DFT results

With B2GP-PLYP-D3(BJ)//ωB97X-D3(BJ), we obtain for the splitting of a free BHCl molecule into neutral BH and Cl fragments (remark: not checked against measurements) a BDE(0 K) of 4.50 eV.